a (30-1)-oriented Zn2Sn2AsP3 surface (space group C2, monoclinic) was studied in r²SCAN, where its surface energy equals 0.82 J/m2.